Simulation summary

We ran DFT (PBEsol) on a (001) film of Al₅Se₈ (ca. 10 Å thick) and found that its density of electronic states g(E) within roughly 0.2 eV on either side of the Fermi level is 0.347 states/eV per atom.
We ran HSE12s+SOC on the (110) surface of Ta3Ru2Al (P4/mmm) (8.4 Å film) and found that its density of electronic states g(E) within roughly 0.2 eV on either side of the Fermi level is 0.472 states/eV per atom.